Simulation summary

amorphous In-Ga-Zn-O (In:Ga:Zn = 2:3:1), O atom (bonded to 2 In and 1 Ga; 3.17 Å from the defect) at an O vacancy (charge +2; the missing O was bonded to 1 In and 2 Ga; nearest metals Ga at 2.2 Å, In at 2.2 Å, Ga at 2.8 Å, Zn at 3.0 Å and In at 3.1 Å)
functional: DFT-r2SCAN
remark: not checked against measurements; a learned potential made the glass; without the cell's charged background, about 0.2 eV higher per unit of positive charge; with the core hole its sign may differ
initial-state chemical shift of the O 1s binding energy from its mean in the defect-free film: 0.06 eV
initial-state O 1s core-level shift (CLS) from the same atom's binding energy in the pristine structure: 0.05 eV

amorphous Ga-Zn oxide (Ga:Zn = 1:2), O atom (bonded to 4 Zn; 3.01 Å from the defect) at an O vacancy (charge +2; the missing O was bonded to 1 Ga and 3 Zn; nearest metals Zn at 2.1 Å, Ga at 2.3 Å, Zn at 2.5 Å, Zn at 2.7 Å and Zn at 2.9 Å)
functional: DFT-r2SCAN
remark: not checked against measurements; a learned potential made the glass; includes a lasting rearrangement of the glass; without the cell's charged background, about 0.2 eV higher per unit of positive charge; with the core hole its sign may differ
initial-state chemical shift of the O 1s binding energy from its mean in the defect-free film: 0.28 eV
initial-state O 1s core-level shift (CLS) from the same atom's binding energy in the pristine structure: 0.26 eV

a-InGaO (In:Ga = 1:1), O atom (bonded to 2 In and 1 Ga; 2.28 Å from the defect) at an O vacancy (charge +2; the missing O was bonded to 4 In; nearest metals In at 2.1 Å, In at 2.2 Å, In at 2.2 Å, In at 2.2 Å and Ga at 3.4 Å)
functional: DFT-r2SCAN
remark: not checked against measurements; a learned potential made the glass; without the cell's charged background, about 0.2 eV higher per unit of positive charge; with the core hole its sign may differ
initial-state chemical shift of the O 1s binding energy from its mean in the defect-free film: 0.25 eV
initial-state O 1s core-level shift (CLS) from the same atom's binding energy in the pristine structure: 0.68 eV

amorphous In-Ga-Zn-O (In:Ga:Zn = 1:3:2), O atom (bonded to 1 In and 2 Ga; 2.84 Å from the defect) at an O vacancy (charge 0; the missing O was bonded to 1 In and 2 Ga; nearest metals Ga at 1.6 Å, Ga at 1.8 Å, In at 2.5 Å, Ga at 3.0 Å and Zn at 3.2 Å)
functional: DFT-r2SCAN
remark: not checked against measurements; a learned potential made the glass; with the core hole its sign may differ
initial-state chemical shift of the O 1s binding energy from its mean in the defect-free film: -0.26 eV
initial-state O 1s core-level shift (CLS) from the same atom's binding energy in the pristine structure: 0.03 eV

a-GaZnO (Ga:Zn = 1:5), O atom (bonded to 4 Zn; 2.53 Å from the defect) at an O vacancy holding two H (charge 0; as two H on metals; the missing O was bonded to 4 Zn; nearest metals Zn at 1.6 Å, Zn at 2.1 Å, Zn at 2.1 Å, Zn at 2.7 Å and Zn at 3.5 Å)
functional: DFT-r2SCAN
remark: not checked against measurements; a learned potential made the glass; includes a lasting rearrangement of the glass; with the core hole its sign may differ
initial-state chemical shift of the O 1s binding energy from its mean in the defect-free film: 0.13 eV
initial-state O 1s core-level shift (CLS) from the same atom's binding energy in the pristine structure: -0.14 eV

a-InZnO (In:Zn = 1:3), O atom (bonded to 1 In and 3 Zn; 3.04 Å from the defect) at interstitial H (charge -1; as H on metal; nearest metals Zn at 1.6 Å, Zn at 1.7 Å, Zn at 2.7 Å, In at 2.9 Å and Zn at 3.2 Å)
functional: DFT-r2SCAN
remark: not checked against measurements; a learned potential made the glass; usually not the lowest form at this charge; includes a lasting rearrangement of the glass; without the cell's charged background, about 0.2 eV higher per unit of positive charge; with the core hole its sign may differ
initial-state chemical shift of the O 1s binding energy from its mean in the defect-free film: 0.17 eV
initial-state O 1s core-level shift (CLS) from the same atom's binding energy in the pristine structure: -0.04 eV

amorphous In-Ga-Zn oxide (In:Ga:Zn = 5:1:6), O atom (bonded to 3 In and 1 Zn; 3.92 Å from the defect) at interstitial H (charge -1; as a hydroxyl; nearest metals In at 2.6 Å, In at 2.6 Å, In at 2.6 Å, Ga at 2.7 Å and Zn at 2.9 Å)
functional: DFT-r2SCAN
remark: not checked against measurements; a learned potential made the glass; it may ionize in a larger cell; metals trap two of the electrons, and in HSE06 such forms are almost never as stable as charge +1; includes a lasting rearrangement of the glass; without the cell's charged background, about 0.2 eV higher per unit of positive charge; with the core hole its sign may differ
initial-state chemical shift of the O 1s binding energy from its mean in the defect-free film: -0.48 eV
initial-state O 1s core-level shift (CLS) from the same atom's binding energy in the pristine structure: -0.16 eV

a-GaZnO (Ga:Zn = 1:1), O atom (bonded to 1 Ga and 3 Zn; 2.93 Å from the defect) at an O vacancy with one H 2.8 Å away (charge -1; as H on metal; the missing O was bonded to 2 Ga and 1 Zn; the metals nearest to the vacant site are Ga at 1.5 Å, Zn at 1.9 Å, Ga at 2.1 Å, Zn at 3.3 Å and Ga at 3.4 Å)
functional: DFT-r2SCAN
remark: not checked against measurements; a learned potential made the glass; metals trap two of the electrons; without the cell's charged background, about 0.2 eV higher per unit of positive charge; with the core hole its sign may differ
initial-state chemical shift of the O 1s binding energy from its mean in the defect-free film: -0.27 eV
initial-state O 1s core-level shift (CLS) from the same atom's binding energy in the pristine structure: -0.06 eV

amorphous In-Ga-Zn oxide (In:Ga:Zn = 1:1:4), O atom (bonded to 1 In, 2 Ga and 1 Zn; to 1 In, 1 Ga and 1 Zn without the defect; 3.76 Å from the defect) at an O vacancy (charge +2; the missing O was bonded to 1 In, 1 Ga and 2 Zn; nearest metals Zn at 2.6 Å, In at 2.6 Å, Ga at 2.7 Å, Zn at 2.8 Å and Ga at 3.2 Å)
functional: DFT-r2SCAN
remark: not checked against measurements; a learned potential made the glass; without the cell's charged background, about 0.2 eV higher per unit of positive charge; with the core hole its sign may differ
initial-state chemical shift of the O 1s binding energy from its mean in the defect-free film: 0.09 eV
initial-state O 1s core-level shift (CLS) from the same atom's binding energy in the pristine structure: 0.34 eV

a-InZnO (In:Zn = 1:2), O atom (neighbours Zn at 1.98 Å (which has 4 O), Zn at 2.04 Å (4 O), Zn at 2.06 Å (4 O), In at 2.17 Å (6 O)), pristine structure from quench run 7
functional: DFT-r2SCAN
remark: not checked against measurements; a learned potential made the glass
initial-state chemical shift of the O 1s binding energy from its mean in the defect-free film: 0.16 eV

amorphous Ga-Zn oxide (Ga:Zn = 5:1), O atom (bonded to 2 Ga and 1 Zn; 3.00 Å from the defect) at an O vacancy (charge 0; the missing O was bonded to 2 Ga and 1 Zn; nearest metals Ga at 1.3 Å, Zn at 1.8 Å, Ga at 2.4 Å, Ga at 2.9 Å and Zn at 3.5 Å)
functional: DFT-r2SCAN
remark: not checked against measurements; a learned potential made the glass; with the core hole its sign may differ
initial-state chemical shift of the O 1s binding energy from its mean in the defect-free film: -0.47 eV
initial-state O 1s core-level shift (CLS) from the same atom's binding energy in the pristine structure: 0.08 eV

amorphous In-Ga-Zn oxide (In:Ga:Zn = 3:2:1), O atom (bonded to 3 In and 1 Ga; 2.82 Å from the defect) at interstitial H (charge -1; as H on metal; nearest metals Ga at 1.7 Å, Ga at 1.9 Å, Ga at 2.8 Å, Ga at 2.9 Å and In at 3.3 Å)
functional: DFT-r2SCAN
remark: not checked against measurements; a learned potential made the glass; usually not the lowest form at this charge; without the cell's charged background, about 0.2 eV higher per unit of positive charge; with the core hole its sign may differ
initial-state chemical shift of the O 1s binding energy from its mean in the defect-free film: -0.17 eV
initial-state O 1s core-level shift (CLS) from the same atom's binding energy in the pristine structure: -0.08 eV

a-InZnO (In:Zn = 2:1), O atom (bonded to 3 In and 1 Zn; 2.90 Å from the defect) at an O vacancy (charge 0; the missing O was bonded to 3 In; nearest metals In at 1.7 Å, In at 2.1 Å, In at 3.4 Å, In at 3.6 Å and In at 3.8 Å)
functional: DFT-r2SCAN
remark: not checked against measurements; a learned potential made the glass; it may ionize in a larger cell; with the core hole its sign may differ
initial-state chemical shift of the O 1s binding energy from its mean in the defect-free film: -0.16 eV
initial-state O 1s core-level shift (CLS) from the same atom's binding energy in the pristine structure: 0.04 eV

amorphous In-Ga-Zn-O (In:Ga:Zn = 3:1:1), O atom (bonded to 4 In; 3.83 Å from the defect) at an O vacancy holding one H (charge +1; as H on metal; the missing O was bonded to 3 In and 1 Zn; nearest metals In at 2.1 Å, In at 2.2 Å, Zn at 2.2 Å, In at 2.4 Å and Ga at 2.9 Å)
functional: DFT-r2SCAN
remark: not checked against measurements; a learned potential made the glass; without the cell's charged background, about 0.2 eV higher per unit of positive charge; with the core hole its sign may differ
initial-state chemical shift of the O 1s binding energy from its mean in the defect-free film: 0.39 eV
initial-state O 1s core-level shift (CLS) from the same atom's binding energy in the pristine structure: 0.10 eV

a-InGaO (In:Ga = 1:2), O atom (neighbours Ga at 1.78 Å (which has 4 O), In at 2.11 Å (5 O), In at 2.15 Å (6 O); 2.78 Å from the defect) at an O vacancy holding one H (charge +1; as H on metal; the missing O was bonded to 3 Ga; nearest metals Ga at 1.6 Å, Ga at 2.8 Å, Ga at 2.9 Å, In at 3.1 Å and Ga at 3.5 Å)
functional: DFT-r2SCAN
remark: not checked against measurements; a learned potential made the glass; without the cell's charged background, about 0.2 eV higher per unit of positive charge; with the core hole its sign may differ
initial-state chemical shift of the O 1s binding energy from its mean in the defect-free film: -0.55 eV
initial-state O 1s core-level shift (CLS) from the same atom's binding energy in the pristine structure: -0.51 eV

amorphous In-Zn oxide (In:Zn = 5:1), O atom (bonded to 4 In; 3.91 Å from the defect) at interstitial H (charge +1; as a hydroxyl; nearest metals In at 2.5 Å, In at 2.6 Å, In at 2.7 Å, In at 2.8 Å and Zn at 2.9 Å)
functional: DFT-r2SCAN
remark: not checked against measurements; a learned potential made the glass; without the cell's charged background, about 0.2 eV higher per unit of positive charge; with the core hole its sign may differ
initial-state chemical shift of the O 1s binding energy from its mean in the defect-free film: -0.12 eV
initial-state O 1s core-level shift (CLS) from the same atom's binding energy in the pristine structure: -0.05 eV

amorphous In-Ga-Zn oxide (In:Ga:Zn = 2:1:3), O atom (bonded to 1 In and 3 Zn; 3.89 Å from the defect) at interstitial H (charge +1; as a hydroxyl; nearest metals Ga at 2.2 Å, Zn at 2.4 Å, Zn at 2.6 Å, Ga at 2.9 Å and In at 2.9 Å)
functional: DFT-r2SCAN
remark: not checked against measurements; a learned potential made the glass; without the cell's charged background, about 0.2 eV higher per unit of positive charge; with the core hole its sign may differ
initial-state chemical shift of the O 1s binding energy from its mean in the defect-free film: 0.40 eV
initial-state O 1s core-level shift (CLS) from the same atom's binding energy in the pristine structure: 0.28 eV

amorphous In-Ga-Zn-O (In:Ga:Zn = 1:2:1), O atom (bonded to 2 Ga and 1 Zn; 3.88 Å from the defect) at an O vacancy holding one H (charge -1; as H on metal; the missing O was bonded to 2 In, 1 Ga and 1 Zn; nearest metals Zn at 1.9 Å, In at 2.3 Å, In at 2.3 Å, Ga at 2.5 Å and In at 3.4 Å)
functional: DFT-r2SCAN
remark: not checked against measurements; a learned potential made the glass; it may ionize in a larger cell; metals trap two of the electrons, and in HSE06 such forms are almost never as stable as charge +1; without the cell's charged background, about 0.2 eV higher per unit of positive charge; with the core hole its sign may differ
initial-state chemical shift of the O 1s binding energy from its mean in the defect-free film: -0.36 eV
initial-state O 1s core-level shift (CLS) from the same atom's binding energy in the pristine structure: -0.20 eV

amorphous In-Ga-Zn oxide (In:Ga:Zn = 1:4:1), O atom (bonded to 2 Ga and 1 Zn; 3.89 Å from the defect) at an O vacancy (charge +2; the missing O was bonded to 2 Ga and 1 Zn; nearest metals Zn at 2.0 Å, Ga at 2.4 Å, Ga at 3.0 Å, Zn at 3.5 Å and In at 3.6 Å)
functional: DFT-r2SCAN
remark: not checked against measurements; a learned potential made the glass; without the cell's charged background, about 0.2 eV higher per unit of positive charge; with the core hole its sign may differ
initial-state chemical shift of the O 1s binding energy from its mean in the defect-free film: -0.14 eV
initial-state O 1s core-level shift (CLS) from the same atom's binding energy in the pristine structure: 0.01 eV

a-InZnO (In:Zn = 1:1), O atom (bonded to 2 In and 2 Zn; 3.01 Å from the defect) at an O vacancy with one H 2.3 Å away (charge -1; as H on metal; the missing O was bonded to 1 In and 3 Zn; the metals nearest to the vacant site are In at 1.9 Å, Zn at 2.0 Å, Zn at 2.2 Å, Zn at 2.2 Å and In at 3.0 Å)
functional: DFT-r2SCAN
remark: not checked against measurements; a learned potential made the glass; it may ionize in a larger cell; metals trap two of the electrons, and in HSE06 such forms are almost never as stable as charge +1; without the cell's charged background, about 0.2 eV higher per unit of positive charge; with the core hole its sign may differ
initial-state chemical shift of the O 1s binding energy from its mean in the defect-free film: -0.01 eV
initial-state O 1s core-level shift (CLS) from the same atom's binding energy in the pristine structure: -0.08 eV

a-InGaO (In:Ga = 1:5), O atom (bonded to 1 In and 2 Ga; 2.96 Å from the defect) at interstitial H (charge -1; as H on metal; nearest metals Ga at 1.5 Å, Ga at 2.3 Å, Ga at 2.9 Å, Ga at 3.3 Å and In at 3.4 Å)
functional: DFT-r2SCAN
remark: not checked against measurements; a learned potential made the glass; usually not the lowest form at this charge; without the cell's charged background, about 0.2 eV higher per unit of positive charge; with the core hole its sign may differ
initial-state chemical shift of the O 1s binding energy from its mean in the defect-free film: -0.33 eV
initial-state O 1s core-level shift (CLS) from the same atom's binding energy in the pristine structure: 0.00 eV

a-InGaO (In:Ga = 2:1), O atom (bonded to 2 In and 1 Ga; 3.32 Å from the defect) at an O vacancy (charge 0; the missing O was bonded to 2 In and 1 Ga; nearest metals In at 1.7 Å, In at 1.9 Å, Ga at 2.0 Å, In at 3.6 Å and In at 3.8 Å)
functional: DFT-r2SCAN
remark: not checked against measurements; a learned potential made the glass; with the core hole its sign may differ
initial-state chemical shift of the O 1s binding energy from its mean in the defect-free film: -0.41 eV
initial-state O 1s core-level shift (CLS) from the same atom's binding energy in the pristine structure: -0.01 eV

amorphous In-Ga-Zn oxide (In:Ga:Zn = 1:1:2), O atom (bonded to 1 In and 2 Zn; 3.39 Å from the defect) at an O vacancy (charge 0; the missing O was bonded to 1 In and 2 Zn; nearest metals Zn at 1.6 Å, Zn at 1.6 Å, In at 2.1 Å, Zn at 2.8 Å and In at 3.0 Å)
functional: DFT-r2SCAN
remark: not checked against measurements; a learned potential made the glass; with the core hole its sign may differ
initial-state chemical shift of the O 1s binding energy from its mean in the defect-free film: -0.47 eV
initial-state O 1s core-level shift (CLS) from the same atom's binding energy in the pristine structure: 0.02 eV

Ga2O3 (amorphous), O atom (bonded to 4 Ga; 2.47 Å from the defect) at an O vacancy with one H 2.9 Å away (charge -1; as H on metal; the missing O was bonded to 3 Ga; the metals nearest to the vacant site are Ga at 1.3 Å, Ga at 1.6 Å, Ga at 2.6 Å, Ga at 3.5 Å and Ga at 3.5 Å)
functional: DFT-r2SCAN
remark: not checked against measurements; a learned potential made the glass; metals trap two of the electrons; without the cell's charged background, about 0.2 eV higher per unit of positive charge; with the core hole its sign may differ
initial-state chemical shift of the O 1s binding energy from its mean in the defect-free film: 0.46 eV
initial-state O 1s core-level shift (CLS) from the same atom's binding energy in the pristine structure: -0.34 eV